Relaxed structures from a DFT study of an ordered monolayer of the amine C10H6F17N (R-NH2 → RNH2*, R = 1H,1H,2H,2H-perfluorodecyl) on bare Al(111)

They can include metastable forms, forms that only their symmetry keeps from distorting, and reference structures, such as a clean host or a free molecule. Many lattices were held, and may come from another functional. Learned potentials proposed many of the starting structures, and made any amorphous part.

A slab (16 Al, 10 C, 17 F, 6 H and 1 N atoms), relaxed in rev-vdW-DF2 with the first 8 atoms held:
50
Lattice="-5.6405 0 0 0 -4.8848 0 0 0 42" pbc="T T F"
Al -2.82 -3.257 1
Al 0 -3.257 1
Al -4.23 -0.814 1
Al -1.41 -0.814 1
Al -4.23 -4.071 3.303
Al -1.41 -4.071 3.303
Al -2.82 -1.628 3.303
Al 0 -1.628 3.303
Al -2.817 -4.884 5.675
Al -0.007 -4.844 5.708
Al -4.247 -2.438 5.663
Al -1.384 -2.43 5.676
Al -2.805 -3.268 7.95
Al -4.247 -0.812 7.986
Al -1.411 -0.818 8.037
Al -5.621 -3.26 8.261
N -0.075 -3.248 10.416
H -0.816 -2.555 10.605
H -0.44 -4.174 10.685
H -4.061 -2.003 10.661
H -3.752 -3.726 10.948
C -4.47 -2.912 11.136
C -4.66 -2.683 12.641
F -3.002 -0.973 12.653
H -5.444 -1.93 12.828
F -2.333 -3.058 13.014
H -4.956 -3.609 13.161
C -3.371 -2.171 13.252
C -3.47 -1.917 14.789
F -1.632 -0.409 14.902
F -4.388 -0.911 14.962
F -3.957 -3.055 15.37
F -1.252 -2.548 15.367
C -2.139 -1.52 15.518
C -2.291 -1.223 17.056
F -0.45 -4.599 17.196
F -3.173 -0.194 17.206
F -0.063 -1.86 17.623
F -2.798 -2.339 17.656
C -0.952 -0.839 17.785
C -1.106 -0.559 19.325
F -2.006 -4.433 19.493
F -4.959 -3.87 19.509
F -1.581 -1.685 19.935
F -4.482 -1.126 19.868
C -5.419 -0.149 20.048
C -5.551 -4.815 21.594
F -0.883 -3.925 21.882
F -4.37 -4.334 22.049
F -0.176 -1.093 22.224

A slab (16 Al, 10 C, 17 F, 6 H and 1 N atoms), relaxed in rev-vdW-DF2 with the first 8 atoms held:
50
Lattice="2.8203 4.8848 0 -2.8203 4.8848 0 0 0 42" pbc="T T F"
Al 0 1.628 1
Al -1.41 4.071 1
Al 1.41 4.071 1
Al 0 6.513 1
Al 0 3.257 3.303
Al -1.41 5.699 3.303
Al 1.41 5.699 3.303
Al 0 8.141 3.303
Al -0.005 0.01 5.683
Al 1.403 2.433 5.698
Al 0.001 4.883 5.701
Al 1.411 7.319 5.689
Al -1.41 4.08 8.03
Al 1.412 4.069 8.056
Al 0.009 6.503 8.083
Al -0.002 1.66 8.342
N 0.044 1.447 10.466
H 2.201 5.554 10.619
H -1.831 5.962 10.642
H -1.257 2.965 11.069
H 0.459 3.388 11.138
C -0.263 2.584 11.359
F -1.033 5.898 12.768
C -0.284 2.239 12.852
H 1.918 6.228 13.034
H -0.742 3.071 13.411
F -0.958 8.036 13.357
C 1.089 2.007 13.453
C -1.815 6.453 14.949
F -2.485 5.256 14.964
F 0.298 5.369 15.035
F 0.252 2.502 15.608
C -0.47 6.27 15.725
F 0.174 7.471 15.747
F -1.217 4.52 17.155
C -0.637 5.752 17.204
F 1.533 4.782 17.347
F -1.466 6.613 17.864
C 0.7 5.633 18.019
F 1.276 6.865 18.083
F -0.028 3.85 19.432
C 0.52 5.097 19.488
F -0.1 9.061 19.669
F -0.331 5.932 20.153
C 1.844 5.001 20.317
F -0.428 1.359 20.422
F 1.219 3.186 21.776
C 1.684 4.452 21.775
F 0.085 9.349 22.357
F 0.85 5.231 22.496

A slab (16 Al, 10 C, 17 F, 6 H and 1 N atoms), relaxed in rev-vdW-DF2 with the first 8 atoms held:
50
Lattice="2.8203 4.8848 0 -2.8203 4.8848 0 0 0 42" pbc="T T F"
Al 0 1.628 1
Al -1.41 4.071 1
Al 1.41 4.071 1
Al 0 6.513 1
Al 0 3.257 3.303
Al -1.41 5.699 3.303
Al 1.41 5.699 3.303
Al 0 8.141 3.303
Al 0.001 0.003 5.696
Al 0.007 4.889 5.669
Al -1.399 7.318 5.703
Al 1.408 7.309 5.685
Al -1.414 4.07 7.999
Al 0.008 1.633 8.093
Al 1.42 4.089 8.052
Al -0.015 6.516 8.358
N 0.098 6.579 10.513
H 0.101 4.505 10.724
H 1.105 6.756 10.661
H -0.415 7.419 10.818
H -1.438 5.296 11.115
C -0.345 5.373 11.241
F 0.255 2.994 12.729
C 0.05 5.374 12.721
H 1.143 5.489 12.833
F -1.712 3.863 13.287
H -0.433 6.2 13.268
C -0.344 4.069 13.381
C 0.064 4.005 14.885
F 1.434 4.051 14.929
F -0.032 1.632 15.035
F -0.43 5.132 15.484
C -0.414 2.763 15.706
F 1.045 7.677 15.775
F -1.309 7.361 17.075
C 0.169 2.704 17.165
F 2.503 5.28 17.471
F -0.058 3.914 17.756
C -0.431 1.601 18.095
F 1.065 6.753 18.285
C 0.305 1.505 19.511
F -1.714 5.288 19.503
F 1.092 2.603 19.707
F 1.291 5.238 20.503
C -0.677 1.4 20.719
F -1.391 2.56 20.802
C -0.006 1.175 22.114
F -2.215 4.859 22.173
F 0.899 2.143 22.378
F 1.847 6.099 23.058

A slab (20 Al, 10 C, 17 F, 6 H and 1 N atoms), relaxed in rev-vdW-DF2 with the first 10 atoms held:
54
Lattice="-7.0507 2.4424 0 0 -4.8848 0 0 0 42" pbc="T T F"
Al -2.82 -3.257 1
Al 0 -3.257 1
Al -4.23 -0.814 1
Al -1.41 -0.814 1
Al -5.64 1.628 1
Al -1.41 -4.071 3.303
Al -5.64 -1.628 3.303
Al -2.82 -1.628 3.303
Al 0 -1.628 3.303
Al -4.23 0.814 3.303
Al -4.256 -2.448 5.636
Al -2.812 0 5.641
Al -1.397 -2.444 5.657
Al -5.648 0.026 5.677
Al -7.03 2.435 5.67
Al -2.818 -3.273 7.98
Al -7.049 -0.825 8.046
Al -4.23 -0.824 7.977
Al -1.406 -0.835 8.018
Al -5.609 1.611 8.339
N -5.795 1.622 10.488
H -6.773 1.943 10.575
H -4.607 -1.549 10.713
H -5.793 0.644 10.809
H -3.089 -3.55 10.933
C -4.914 -2.413 11.333
C -3.676 -3.181 11.797
F -2.225 -1.279 11.865
H -5.472 -2.045 12.205
F -0.819 -3.562 12.387
H -3.967 0.838 12.415
C -2.793 -2.28 12.637
C -1.633 -3.031 13.363
F -3.552 -1.647 13.607
F -7.047 1.111 13.561
F -2.185 -4.053 14.079
C -0.739 -2.185 14.336
F -6.143 -1.469 14.465
F -4.886 0.797 15.109
F -1.535 -1.468 15.174
C -6.818 -0.577 15.247
C -5.756 0.278 16.026
F -0.527 -3.693 16.151
F -4.303 -1.553 16.461
F -6.401 1.295 16.666
F -3.015 0.897 16.943
C -4.932 -0.523 17.099
C -3.848 0.32 17.852
F -5.788 -1.02 18.038
F -2.222 -1.423 18.215
F -4.476 1.294 18.574
C -2.941 -0.473 18.853
F -2.081 0.405 19.42
F -3.675 -1.05 19.826

A slab (20 Al, 10 C, 17 F, 6 H and 1 N atoms), relaxed in rev-vdW-DF2 with the first 10 atoms held:
54
Lattice="-7.0507 2.4424 0 0 -4.8848 0 0 0 42" pbc="T T F"
Al -2.82 -3.257 1
Al 0 -3.257 1
Al -4.23 -0.814 1
Al -1.41 -0.814 1
Al -5.64 1.628 1
Al -1.41 -4.071 3.303
Al -5.64 -1.628 3.303
Al -2.82 -1.628 3.303
Al 0 -1.628 3.303
Al -4.23 0.814 3.303
Al -4.259 -2.451 5.642
Al -1.414 -2.441 5.65
Al -2.822 -0.003 5.639
Al -7.041 2.432 5.645
Al -5.649 0.024 5.661
Al -2.814 -3.274 7.98
Al -0.003 -3.265 7.992
Al -4.225 -0.824 7.979
Al -1.415 -0.837 8.03
Al -5.669 1.629 8.261
N -5.418 1.524 10.377
H -4.434 -3.065 10.456
H -5.424 0.515 10.586
H -6.385 -1.592 10.935
C -6.274 -2.618 11.324
H -0.231 -0.625 11.293
F -4.362 -0.737 12.347
F -3.421 -2.748 12.363
C -5.78 -2.611 12.777
C -4.41 -1.984 12.957
H -5.737 1.253 13.189
H -6.495 -2.037 13.393
F -2.274 -0.229 14.042
F -1.711 -2.358 14.314
C -4.027 -1.782 14.456
C -2.544 -1.365 14.752
F -4.863 -0.818 14.956
F -4.28 -2.96 15.108
F -0.404 -4.527 15.834
F -6.984 0.657 16.173
C -2.227 -1.112 16.274
C -0.726 -0.749 16.572
F -3.009 -0.089 16.72
F -2.539 -2.245 16.965
F -5.494 -1.629 17.573
C -0.41 -0.441 18.083
F -5.235 1.114 18.104
C -5.941 -2.637 18.379
F -1.105 -4.211 18.451
F -0.827 -1.49 18.848
C -5.598 -2.231 19.85
F -4.257 -2.064 19.932
F -6.199 -1.072 20.19
F -5.972 1.693 20.72

A slab (20 Al, 10 C, 17 F, 6 H and 1 N atoms), relaxed in rev-vdW-DF2 with the first 10 atoms held:
54
Lattice="-7.0507 2.4424 0 0 -4.8848 0 0 0 42" pbc="T T F"
Al -2.82 -3.257 1
Al 0 -3.257 1
Al -4.23 -0.814 1
Al -1.41 -0.814 1
Al -5.64 1.628 1
Al -1.41 -4.071 3.303
Al -5.64 -1.628 3.303
Al -2.82 -1.628 3.303
Al 0 -1.628 3.303
Al -4.23 0.814 3.303
Al -5.63 -0.017 5.635
Al -0.019 -0.003 5.641
Al -4.229 -2.419 5.66
Al -1.419 -2.44 5.657
Al -2.845 -0.009 5.662
Al -5.647 1.616 7.94
Al -2.816 -3.267 8.026
Al -0.006 -3.279 7.994
Al -1.415 -0.833 8.054
Al -4.228 -0.809 8.292
N -4.335 -0.991 10.449
H -5.058 -1.718 10.538
H -3.435 -1.404 10.734
H -5.471 0.742 10.742
C -4.669 0.194 11.267
H -3.778 0.843 11.27
F -0.354 -2.356 12.154
F -6.533 -1.954 12.283
C -5.085 -0.093 12.715
C -6.483 -0.678 12.835
H -4.379 -0.778 13.212
H -5.078 0.855 13.278
F -2.229 -2.791 14.021
F -1.565 -0.021 13.99
C -6.943 -0.798 14.322
C -1.37 -3.696 14.59
F -6.103 -1.7 14.926
F -6.76 0.426 14.909
F -3.495 -0.496 15.755
F -4.052 -3.246 15.95
C -1.737 -3.801 16.12
C -3.22 0.665 16.42
F -1.525 -2.576 16.679
F -0.918 0.171 16.719
F -5.66 -0.49 17.475
C -3.515 0.427 17.953
F -5.572 1.642 18.093
F -2.977 -0.775 18.307
C -5.041 0.405 18.301
F -2.921 -3.481 18.695
C -5.389 0.004 19.774
F -6.731 0.083 19.923
F -5 -1.258 20.049
F -4.8 0.844 20.651

A slab (24 Al, 10 C, 17 F, 6 H and 1 N atoms), relaxed in rev-vdW-DF2 with the first 12 atoms held:
58
Lattice="-1.4101 7.3272 0 -5.6405 0 0 0 0 42" pbc="T T F"
Al -5.641 1.628 1
Al -2.82 1.628 1
Al -4.23 4.071 1
Al -1.41 4.071 1
Al -5.641 6.513 1
Al -2.82 6.513 1
Al -4.23 0.814 3.303
Al -1.41 0.814 3.303
Al -5.641 3.257 3.303
Al -2.82 3.257 3.303
Al -4.23 5.699 3.303
Al -1.41 5.699 3.303
Al -4.233 7.316 5.644
Al -4.227 2.434 5.686
Al -1.411 2.454 5.675
Al -5.65 4.86 5.652
Al -2.809 4.861 5.663
Al -1.42 7.317 5.661
Al -5.657 6.486 7.998
Al -2.833 6.481 8.027
Al -5.655 1.599 8.056
Al -2.835 1.59 8.06
Al -4.226 4.032 8.085
Al -1.389 4.055 8.422
N -1.493 3.907 10.561
H -2.304 3.276 10.658
H -2.349 5.81 10.815
H -5.448 6.003 10.776
H -0.676 3.37 10.887
C -1.705 5.123 11.393
F -5.372 0.721 11.621
C -6.006 5.79 11.708
F -2.605 0.551 11.997
H -2.226 4.864 12.328
H -5.387 5.127 12.339
C -6.216 7.096 12.446
F -4.016 2.682 12.922
C -3.485 0.359 13.032
F -1.396 2.516 13.537
F -1.45 6.912 13.505
C -3.619 1.713 13.815
F -4.376 6.741 13.876
C -2.305 2.216 14.519
F -3.075 4.474 14.679
F -4.581 1.576 14.771
F -5.978 4.42 15.055
F -1.809 1.222 15.303
C -2.504 3.485 15.43
C -1.183 4.05 16.067
F -1.93 6.311 16.275
F -3.349 3.152 16.447
F -4.822 6.213 16.739
F -0.595 3.061 16.8
C -1.39 5.293 17.002
C -5.729 5.846 17.672
F -2.243 4.961 18.014
F -6.06 6.936 18.4
F -5.177 4.928 18.492

A slab (24 Al, 10 C, 17 F, 6 H and 1 N atoms), relaxed in rev-vdW-DF2 with the first 12 atoms held:
58
Lattice="-8.4608 0 0 0 -4.8848 0 0 0 42" pbc="T T F"
Al -5.641 -3.257 1
Al -2.82 -3.257 1
Al 0 -3.257 1
Al -7.051 -0.814 1
Al -4.23 -0.814 1
Al -1.41 -0.814 1
Al -7.051 -4.071 3.303
Al -4.23 -4.071 3.303
Al -1.41 -4.071 3.303
Al -5.641 -1.628 3.303
Al -2.82 -1.628 3.303
Al 0 -1.628 3.303
Al -2.798 -4.864 5.696
Al -0.025 -4.865 5.656
Al -5.627 -4.843 5.667
Al -7.044 -2.409 5.657
Al -4.224 -2.412 5.691
Al -1.421 -2.386 5.675
Al -0.016 -3.206 7.97
Al -7.055 -0.767 7.98
Al -4.235 -0.771 8.042
Al -5.644 -3.212 8.052
Al -2.82 -3.207 8.052
Al -1.379 -0.734 8.378
N -1.617 -0.956 10.539
H -2.646 -0.876 10.582
H -1.416 -1.956 10.682
H -7.466 -4.794 10.83
F -7.641 -2.421 11.028
H -1.284 -3.966 11.393
C -1.031 -0.127 11.626
F -5.233 -0.851 11.673
C -7.972 -0.215 11.764
C -7.463 -1.581 12.115
F -5.524 -2.971 12.252
C -5.946 -1.692 12.49
H -7.669 -4.406 12.558
H -1.501 -0.372 12.589
F -8.185 -2.151 13.165
F -3.321 -1.947 13.481
F -3.832 -4.687 13.755
C -5.603 -1.361 13.983
C -4.072 -1.064 14.214
F -6.305 -0.251 14.368
F -5.995 -2.406 14.765
F -1.66 -4.701 15.137
F -1.361 -1.977 15.501
C -3.591 -1.159 15.703
C -2.053 -0.873 15.908
F -3.826 -2.418 16.167
F -4.321 -0.269 16.44
F -7.874 -4.875 16.793
C -1.668 -0.554 17.394
F -2.038 -4.158 17.673
F -8.207 -1.975 17.684
C -0.139 -0.683 17.702
F -2.335 -1.398 18.234
F -8.36 -0.176 18.93

A slab (24 Al, 10 C, 17 F, 6 H and 1 N atoms), relaxed in rev-vdW-DF2 with the first 12 atoms held:
58
Lattice="-1.4101 7.3272 0 -5.6405 0 0 0 0 42" pbc="T T F"
Al -5.641 1.628 1
Al -2.82 1.628 1
Al -4.23 4.071 1
Al -1.41 4.071 1
Al -5.641 6.513 1
Al -2.82 6.513 1
Al -4.23 0.814 3.303
Al -1.41 0.814 3.303
Al -5.641 3.257 3.303
Al -2.82 3.257 3.303
Al -4.23 5.699 3.303
Al -1.41 5.699 3.303
Al -4.236 2.424 5.64
Al -2.818 4.867 5.641
Al -5.634 0.011 5.674
Al -1.391 2.424 5.66
Al -5.651 4.874 5.67
Al -4.226 7.31 5.675
Al -2.832 1.581 8.02
Al -4.262 4.033 8.003
Al -1.44 4.031 8.042
Al -2.832 6.467 8.031
Al -5.645 6.469 8.062
Al -5.649 1.609 8.375
N -5.721 1.404 10.5
H -0.096 0.376 10.582
H -1.009 1.724 10.811
H -3.716 1.96 10.763
H -5.268 4.004 10.939
C -4.644 1.958 11.364
F -2.838 4.394 11.588
C -4.994 3.378 11.809
H -4.487 1.311 12.239
H -5.85 3.367 12.507
C -3.813 4.028 12.499
F -5.01 6.089 12.552
F -2.584 6.929 12.755
C -4.203 5.291 13.325
F -3.21 3.141 13.379
C -2.994 6.166 13.818
F -1.963 5.354 14.192
F -5.845 1.353 14.394
F -4.935 4.867 14.401
F -2.978 0.562 14.687
C -3.319 7.107 15.031
C -0.732 0.716 15.484
F -1.785 2.827 15.827
F -6.817 7.264 16.048
F -3.649 6.328 16.1
F -4.588 2.708 16.433
C -1.166 1.825 16.515
F -6.18 4.773 17.207
C -5.603 2.438 17.307
F -2.045 1.298 17.414
C -5.929 3.765 18.068
F -5.17 1.531 18.228
F -4.857 4.1 18.82
F -1.358 3.598 18.877
